{"formula": "SrAgAuSiTe₃Se", "sg": "P1", "xc": "DFT-LDA", "remark": "doubtful: it includes the strain energy of another functional's geometry", "heat of formation [eV atom⁻¹]": -0.45}
{"formula": "FePt6Zn", "sg": "P4/mmm", "xc": "DFT-LDA", "remark": "doubtful: it includes the strain energy of another functional's geometry", "heat of formation [eV atom⁻¹]": -0.26}
{"formula": "MgSnSb₂O₈", "sg": "C2/m", "xc": "DFT-LDA", "remark": "doubtful: it includes the strain energy of another functional's geometry", "heat of formation [eV atom⁻¹]": -1.80}
{"formula": "TiSnSSe₃", "sg": "Cm", "xc": "rev-vdW-DF2", "heat of formation [eV atom⁻¹]": -0.74}
{"formula": "Ba₂Ca₂AsBiS", "sg": "I4mm", "xc": "DFT-LDA", "remark": "doubtful: it includes the strain energy of another functional's geometry", "heat of formation [eV atom⁻¹]": -1.37}
{"formula": "WMn2Zn", "sg": "P4/mmm", "xc": "DFT (r2SCAN)", "remark": "doubtful", "heat of formation [eV atom⁻¹]": 0.09}
{"formula": "Zn2SSe", "sg": "Pmmn", "xc": "DFT (PBEsol)", "heat of formation [eV atom⁻¹]": -0.47}
{"formula": "Ba₄CoNi₃Ga₈", "sg": "Cm", "xc": "r2SCAN+rVV10", "heat of formation [eV atom⁻¹]": -0.42}
{"formula": "In₂S (diindium sulfide)", "sg": "C2/m", "xc": "MACE-MPA-0 (machine-learned potential)", "remark": "doubtful: it relaxed to a cell whose proportions differ from the given one's by over 8%", "heat of formation [eV atom⁻¹]": -0.27}
{"formula": "C8H7SbO2", "sg": "P21", "xc": "r2SCAN+rVV10", "remark": "doubtful: it includes the strain energy of another functional's geometry", "heat of formation [eV atom⁻¹]": -0.08}
{"formula": "BaRuN₃", "sg": "Cmcm", "xc": "hybrid DFT (HSE06)", "remark": "doubtful: it includes the strain energy of another functional's geometry", "heat of formation [eV atom⁻¹]": -0.19}
{"formula": "Ir₅Ni", "sg": "P4/mmm", "xc": "MACE-MPA-0 (machine-learned potential)", "heat of formation [eV atom⁻¹]": 0.01}
{"formula": "HfZrTi₂Mn₂Ru₂", "sg": "P4̄m2", "xc": "SevenNet-l3i5 (machine-learned potential)", "heat of formation [eV atom⁻¹]": -0.46}
{"formula": "BaMoV₂O₈", "sg": "P3̄m1", "xc": "AM05", "remark": "doubtful: it includes the strain energy of another functional's geometry", "heat of formation [eV atom⁻¹]": -2.50}
{"formula": "Ag6CdAl", "sg": "P4/mmm", "xc": "DFT (r2SCAN)", "heat of formation [eV atom⁻¹]": -0.04}
{"formula": "MgSbTe2I", "sg": "C2/m", "xc": "DFT (r2SCAN)", "heat of formation [eV atom⁻¹]": -0.66}
{"formula": "Ba₄Ga", "sg": "I4/m", "xc": "DFT (PBEsol)", "heat of formation [eV atom⁻¹]": -0.19}
{"formula": "MgCrF₆", "sg": "R3̄", "xc": "RPA@PBEsol", "remark": "doubtful: it includes the strain energy of another functional's geometry", "heat of formation [eV atom⁻¹]": -2.92}
{"formula": "W₃SSe₅", "sg": "Cm", "xc": "rev-vdW-DF2", "heat of formation [eV atom⁻¹]": -0.44}
{"formula": "Fe₂Co₃Ge", "sg": "C2/m", "xc": "DFT (PBEsol)", "heat of formation [eV atom⁻¹]": -0.08}
{"formula": "Mg₂Pb₅S₅Se₂", "sg": "Cm", "xc": "SevenNet-l3i5 (machine-learned potential)", "heat of formation [eV atom⁻¹]": -0.75}
{"formula": "K2TiN2", "sg": "P-3m1", "xc": "DFT (r2SCAN)", "heat of formation [eV atom⁻¹]": -0.53}
{"formula": "ZrS (zirconium monosulfide)", "sg": "P6₃mc", "xc": "PET-OMat-S (machine-learned potential)", "heat of formation [eV atom⁻¹]": -1.10}
{"formula": "Ba2SnI6", "sg": "R-3m", "xc": "rev-vdW-DF2", "heat of formation [eV atom⁻¹]": -1.64}
{"formula": "Mg₅HgS₄Te₂", "sg": "P3m1", "xc": "DFT (r2SCAN)", "heat of formation [eV atom⁻¹]": -1.16}
{"formula": "Ni₂AuAgIn₄", "sg": "P2/m", "xc": "BEEF-vdW", "heat of formation [eV atom⁻¹]": -0.07}
{"formula": "Hf2NbMo3", "sg": "R-3m", "xc": "r2SCAN+SOC", "remark": "doubtful: it includes the strain energy of another functional's geometry", "heat of formation [eV atom⁻¹]": -0.14}
{"formula": "Ce₂GaAl₄Si", "sg": "Amm2", "xc": "MS-B86bl", "heat of formation [eV atom⁻¹]": -0.44}
{"formula": "La₂CoCuO₆", "sg": "R3̄", "xc": "hybrid DFT (HSE06)", "remark": "doubtful: it includes the strain energy of another functional's geometry", "heat of formation [eV atom⁻¹]": -2.27}
{"formula": "KIrAu₃C₆N₆", "sg": "P312", "xc": "hybrid DFT (HSE06)", "remark": "doubtful: it includes the strain energy of another functional's geometry", "heat of formation [eV atom⁻¹]": 0.24}
{"formula": "LaCu₆As₂", "sg": "P4/mmm", "xc": "mBEEF", "remark": "doubtful: it includes the strain energy of another functional's geometry", "heat of formation [eV atom⁻¹]": -0.39}
{"formula": "Ba2MnMoO6", "sg": "P4/mmm", "xc": "DFT (PBEsol)", "remark": "doubtful", "heat of formation [eV atom⁻¹]": -2.46}